Simulation summary

Fr2O2 (#71) by r²SCAN+rVV10 → electron effective mass 0.53 m₀
Sm2GaSbO7 (#74) by r2SCAN → electron effective mass 0.38 m₀
Bi4Ti3O12 (I4/mmm) by r2SCAN → electron effective mass 0.93 m₀
Rb2SrPb2S4 (#12) by r²SCAN+rVV10 → electron effective mass 0.46 m₀
CaAgW2O8 (P-1) by r2SCAN → electron effective mass 3.30 m₀
TlAgMg2F6 (Fm-3m) by r2SCAN → electron effective mass 0.86 m₀
Na2ScBr5 (#63) by r²SCAN+rVV10 → electron effective mass 3.40 m₀
AgPtTeO6 (#15) by r2SCAN → electron effective mass 1.50 m₀
CsSr2BiO5 (#71) by r2SCAN → electron effective mass 0.62 m₀
MgTaNbO6 (#163) by r2SCAN → electron effective mass 2.40 m₀
Sr2LaRuO6 (#12) by r2SCAN → electron effective mass 1.10 m₀
AgPa2NbO8 (I-4) by r2SCAN → electron effective mass 6.20 m₀